Computed values

With r²SCAN, we obtain for Ge3 La2 Mg1 Rh4 (space group P-4m2) a magnitude of the Mg quadrupole coupling constant of 1.30 MHz and a Mg NQR frequency ν_NQR (highest line) of 0.389 MHz.